Calculated properties

Formula, Symmetry, Method, Volume per atom [Å^3/atom]
Ba3La3Cu6O14, Fmm2, r²SCAN, 13.6
ScZn₂, #189, r²SCAN, 17.0
La₂CoNiC, #123, r²SCAN, 20.0
Nb₅Ru₆Sn, #71, r²SCAN, 15.9
SrNi₄P₃, #123, r²SCAN, 15.0
Ca₃LaAl₈, #156, r²SCAN, 21.6
BiTiTaO₆, #163, r²SCAN, 13.0
Li2CePuCl8, P2/m, r2SCAN+U, 26.8
Y₄IrTe, #62, r²SCAN, 26.7
AgInGaSn, Pmm2, r²SCAN, 22.0
Ti₇Ga₂, #164, r²SCAN, 16.5
Ni2Se, Cmcm, r2SCAN+rVV10, 15.3